When Hg2SnRb2Te4 (C2/m, #12) is calculated with PET-OMAD-S (machine-learned potential), the Voigt–Reuss–Hill shear modulus is 10.46 GPa, the Young's modulus E in the Hill approximation is 26.57 GPa, the VRH Poisson's ratio is 0.270, the isotropic aggregate VP is 2.289 km s⁻¹, the speed of sound (shear waves, polycrystal) is 1.285 km s⁻¹ and the Debye temperature (elastic) is 130.2 K.